Simulation summary

When V_O defect in a stack of a-HfO2 sandwiched between Ru(0001) electrodes (mixed Hf/Ru site (3 Hf, 1 Ru), 2.2 Å from the electrode's outermost plane at interface 1, 10.5×10¹³ cm⁻²) is calculated with r2SCAN meta-GGA (remark: one site in one model; includes a wider rearrangement of the stack; not checked against measurements), the ΔE_f at the gate-electrode Fermi level, O2 molecules as reference is 3.97 eV, the O scavenging energy, site to electrode interstitial (negative if favorable) is 4.88 eV and the ΔE for O transfer from this site to the nearest interface (negative = exothermic) is 0.32 eV.
We ran HSE06 hybrid DFT on a Ti vacancy in a stack of orthorhombic Hf0.5Zr0.5O2 between TiN(111) electrodes with 5.6 more O per nm² (6-fold N-coordinated site in the electrode, 2.3 Å from interface 1, 6.3×10¹³ cm⁻²) (remark: one site in one model; run without spin; a hybrid's energy for a metal is a doubtful reference; not checked against measurements) and found that its formation energy at the electrode's Fermi level (against hcp Ti) is 2.88 eV.
When a W vacancy in a stack of orthorhombic Hf0.5Zr0.5O2 between W(001) electrodes (at interface 1, in the electrode monolayer next to the oxide, with 2 Hf–defect and 8 W–defect bonds, 7.5×10¹³ cm⁻²) is calculated with r2SCAN meta-GGA (remark: one site in one model; the defect moves or rebonds away from this site; not checked against measurements), the formation energy at the electrode's Fermi level (against bcc W) is 0.78 eV.
When a Ti vacancy in a stack of monoclinic ZrO2(010) between TiN(001) electrodes (in the electrode's outer plane at interface 1, at a site bonded to 5 N + 1 O, 9.2×10¹³ per cm²) is calculated with r2SCAN meta-GGA (remark: one site in one model; includes a wider rearrangement of the stack; not checked against measurements), the formation energy at the electrode's Fermi level (against hcp Ti) is 4.01 eV.
We ran HSE06 hybrid DFT on F on O's site in a stack of amorphous HfO2 between W(110) electrodes with 6.2 more O per nm² (mixed Hf/W site (1 Hf, 2 W), 1.6 Å from the electrode's outermost plane at interface 1, 8.8×10¹³ cm⁻²) (remark: one site in one model; not checked against measurements) and found that its formation energy at the metal gate Fermi level, chemical potentials from F2 and O2 molecules is 0.74 eV.
When oxygen on nitrogen's site in a stack of monoclinic HfO2(001) sandwiched between TiN(111) electrodes (6-fold Ti-coordinated site in the electrode, 3.5 Å from interface 1, 6.3×10¹³ cm⁻²) is calculated with LAK (remark: one site in one model; not checked against measurements), the formation energy at the metal gate Fermi level, chemical potentials from O2 and N2 molecules is -1.73 eV.
When Si on Hf's site in a stack of monoclinic HfO2(010) between Pt(111) electrodes (3.2 Å from the electrode's outer plane at interface 1, in the monoclinic HfO2, at a site bonded to 7 O, 9.4×10¹³ per cm²) is calculated with DFT (PBEsol) (remark: one site in one model; the defect moves or rebonds away from this site; not checked against measurements), the formation energy with electrons exchanged at the electrode Fermi level and atoms exchanged with silicon and hcp hafnium is 2.71 eV.
We ran LAK on an O vacancy in a stack of amorphous SiO2 between Ru(0001) electrodes with 1.1 more O per nm² (6.0 Å from the electrode's outer plane at interface 1, in the amorphous SiO2, at a site bonded to 2 Si, 10.5×10¹³ per cm²) (remark: one site in one model; not checked against measurements) and found that its ΔE_f at the gate-electrode Fermi level, O2 molecules as reference is 5.02 eV, its O scavenging energy, site to electrode interstitial (negative if favorable) is 5.89 eV and its ΔE for O transfer from this site to the nearest interface (negative = exothermic) is 1.95 eV.
We ran HSE06 hybrid DFT on H_i in an m-HfO2(010) stack with Mo(110) electrodes on both sides (interface #1, 1.2 Å from the electrode's outermost atomic layer, 9.4×10¹³/cm²) (remark: one site in one model; not checked against measurements) and found that its ΔE_f at the gate-electrode Fermi level, H2 molecules as reference is -0.73 eV.
We ran LAK on an O vacancy in a stack of amorphous HfO2 between TaN(001) electrodes with 4.8 more O per nm² (6.1 Å from the electrode's outer plane at interface 2, in the amorphous HfO2, at a site bonded to 3 Hf, 8.0×10¹³ per cm²) (remark: one site in one model; includes a wider rearrangement of the stack; a lone defect's would differ; not checked against measurements) and found that its ΔE_f at the gate-electrode Fermi level, O2 molecules as reference is 4.96 eV, its O scavenging energy, site to pre-existing electrode N vacancy (negative if favorable) is 3.32 eV and its ΔE for O transfer from this site to the nearest interface (negative = exothermic) is 2.07 eV.
We ran LAK on interstitial O in a stack of amorphous HfO2 between Ti3AlC(001) electrodes (9.1 Å from the electrode's outer plane at interface 1, in the amorphous HfO2, 7.2×10¹³ per cm²) (remark: one site in one model; includes a wider rearrangement of the stack; a lone defect's would differ; far spins add noise; only one void was searched; not checked against measurements) and found that its ΔE_f at the gate-electrode Fermi level, O2 molecules as reference is -4.95 eV.
We ran r2SCAN meta-GGA on an O vacancy in an W(110)–a-SiO2–W(110) sandwich containing 1.8 surplus O atoms per nm² (2-fold Si-coordinated site in a-SiO2, 5.7 Å from the electrode's outermost plane at interface 1, 8.8×10¹³ cm⁻²) (remark: one site in one model; not checked against measurements) and found that its ΔE_f at the gate-electrode Fermi level, O2 molecules as reference is 5.39 eV, its O scavenging energy, site to electrode interstitial (negative if favorable) is 5.80 eV and its ΔE for O transfer from this site to the nearest interface (negative = exothermic) is 1.15 eV.
When an interstitial H atom in a stack of amorphous Al2O3 between two Mo(110) electrodes, with 6.2 excess O atoms per nm² (interface #1, 1.1 Å from the electrode's outermost atomic layer, 8.9×10¹³/cm²) is calculated with HSE06 hybrid DFT (remark: one site in one model; not checked against measurements), the ΔE_f at the gate-electrode Fermi level, H2 molecules as reference is -0.63 eV.
We ran r2SCAN meta-GGA on an O vacancy in a stack of amorphous HfO2 and amorphous SiO2 between TiN(001) electrodes with 1.7 more O per nm² (6.5 Å from the electrode's outer plane at interface 1 (with the amorphous HfO2), in the amorphous HfO2, at a site bonded to 3 Hf, 8.6×10¹³ per cm²) (remark: one site in one model; not checked against measurements) and found that its ΔE_f at the gate-electrode Fermi level, O2 molecules as reference is 6.92 eV, its O scavenging energy, site to electrode interstitial (negative if favorable) is 8.44 eV, its O scavenging energy, site to pre-existing electrode N vacancy (negative if favorable) is 2.33 eV and its ΔE for O transfer from this site to the nearest interface (negative = exothermic) is 2.23 eV.
When N replacing O in the TaN(001) / a-Al2O3 / TaN(001) stack with 4.8 O atoms per nm² in excess (mixed Al/Ta site (2 Al, 1 Ta), 2.1 Å from the electrode's outermost plane at interface 1, 8.0×10¹³ cm⁻²) is calculated with r2SCAN meta-GGA (remark: one site in one model; not checked against measurements), the formation energy at the metal gate Fermi level, chemical potentials from N2 and O2 molecules is 3.19 eV.
When oxygen interstitial in an amorphous Al2O3 capacitor stack with Pt(111) electrodes (interface #1, 1.2 Å from the electrode's outermost atomic layer, 9.9×10¹³/cm²) is calculated with r2SCAN meta-GGA (remark: one site in one model; not checked against measurements), the ΔE_f at the gate-electrode Fermi level, O2 molecules as reference is -0.99 eV.